{"formula": "Zn2CuNi", "sg": "Pmmn, No. 59", "case": "(101) slab, spin-restricted", "xc": "r²SCAN", "electron work function [eV]": 4.53}
{"formula": "Mo3N2", "sg": "P63/mmc", "case": "(10-11) surface", "xc": "r²SCAN", "electron work function [eV]": 4.69}
{"formula": "Pt2IrZr", "sg": "P4/mmm, No. 123", "case": "(221) slab", "xc": "GGA-PBEsol", "electron work function [eV]": 4.73}
{"formula": "MnSi2", "sg": "I4/mmm, No. 139", "case": "(110) slab", "xc": "r²SCAN", "electron work function [eV]": 4.20}